SCAN+rVV10 run on CsScCdBr6 in #149, V_Br^×, 27-atom cell finished: net spin moment of the cell = 1 μB, largest spin moment on one atom = 0.482 μB
LDA run on K2CuBr3 in #62, Se_Br (site 1 of 3), 1 in 24 finished: net spin moment of the cell = 1 μB, largest spin moment on one atom = 0.473 μB
LDA run on Y2ZrO5 in C2/c, neutral Y interstitial, 32-atom cell (remark: doubtful: the moment doesn't fit the electron count, so bands are partly filled on this k-mesh) finished: net spin moment of the cell = 0.776 μB, largest spin moment on one atom = 0.118 μB
r2SCAN run on pyrite-type SiN2, Mo_Si, 1 in 16 finished: net spin moment of the cell = 2 μB, largest spin moment on one atom = 1.268 μB
r2SCAN run on Sc4Al3N7 in #12, V_Al^× (site 1 of 2), 42-atom cell (remark: doubtful: the moment doesn't fit the electron count, so bands are partly filled on this k-mesh) finished: net spin moment of the cell = 1.279 μB, largest spin moment on one atom = 0.193 μB
r2SCAN run on KNaPtTe2 in #36, Cl_Te (7-fold site), 1 in 12 finished: net spin moment of the cell = 1 μB, largest spin moment on one atom = 0.216 μB
mBEEF run on YbNi4Au in #216, V_Ni^×, 24-atom cell (remark: doubtful; 4f moments left out) finished: net spin moment of the cell = 8.232 μB
r2SCAN run on LaInF6 in Fm-3m, neutral La interstitial, 32-atom cell finished: net spin moment of the cell = 2.926 μB, largest spin moment on one atom = 0.168 μB